{"compound": "carbon", "space_group": "Fd-3m", "system": "C-site Al impurity at the 30-degree Shockley partial dislocation, Burgers vector 1/6⟨112⟩, line along ⟨110⟩, glide plane (111), core structure: glide set, with its core atoms paired along the line, one defect per 10.1 Å of line", "method": "r2SCAN meta-GGA", "distance from Al to its nearest atom (at the core, charge -1) [Å]": 1.77, "Löwdin charge of Al (at the core, charge -1) [e]": 1.02, "distance of its best site from the core's centre (charge -1) [Å]": 1.8, "excess Voronoi volume of its best site in the clean core (charge -1) [%]": 8.4}
{"compound": "elemental silicon", "space_group": "Fd-3m", "system": "Al interstitial at the 90° Shockley partial dislocation, Burgers vector 1/6⟨112⟩, line along ⟨110⟩, glide plane (111), core structure: glide set, with the single-period reconstruction, one defect per 15.4 Å of line", "method": "r2SCAN meta-GGA", "distance from Al to its nearest atom (at the core, charge +1) [Å]": 2.61, "Löwdin charge of Al (at the core, charge +1) [e]": 0.24, "distance of its best site from the core's centre (charge +1) [Å]": 3.0, "excess Voronoi volume of its best site in the clean core (charge +1) [%]": 0.9}